Simulation summary

## cubic vacancy-ordered double perovskite Rb2TeI6
SevenNet-l3i5 (machine-learned potential) results
average volume per atom: 47.1 Å^3/atom

## Ta3Al3C5 (P63/mmc)
BLYP results
theoretical bandgap energy: 0.00 eV

## MnCoPtNi5 (Pmmm)
PET-OMat-S (machine-learned potential) results
average volume per atom: 11.7 Å^3/atom

## In2AlAs3 (I-4m2), -3% uniaxial strain along [110]
PBEsol results
strain energy: 3.936 meV/atom
σ (uniaxial, tension positive): -1.530 GPa